Q: What does r²SCAN give for Sr$_5$In [R32, rhombohedral]?
A: The mean atomic volume is 46.6 A^3/atom.

Q: What does mBEEF give for HfZrV$_2$Ge$_2$ [I4mm, tetragonal]?
A: The enthalpy of formation is -0.70 eV/atom.